First-principles data

r2SCAN+rVV10 gives a shorted capacitor of wurtzite Al0.67Sc0.33N (0001) on Pt(111) and under Nb-ended NbN(111) (8 cation planes thick, ordered alloy with zigzag chains of the rarer cation, fcc Pt and rock-salt NbN strained to fit the film, abrupt single-domain model, polarized toward the top interface, at the interface that the polarization points toward) (remark: not checked against measurements; the top electrode is strained by up to 5.0%) an areal density of contacts from the film's Sc to the electrode's Nb of 10.9 per nm², a shortest length of contacts from the film's Sc to the electrode's Nb of 3.05 Å and a mean length of contacts from the film's Sc to the electrode's Nb of 3.11 Å.